PBEsol+D3(BJ) predicts that LuAlH6 (Fm-3m) (remark: doubtful) has a hole effective mass (harmonic mean over directions) of 0.615 m0.
GGA-PBEsol gives substitutional Fe on the Ag site in Ti₂Ag (I4/mmm) (1/9 substitution) a D(E) averaged from about 0.4 eV below to about 0.4 eV above E_F of 0.748 states/eV per atom, a near-E_F spin polarization of -4.02 %, a total magnetic moment per cell of 0.810 μB and a maximum site-projected spin moment of 1.283 μB.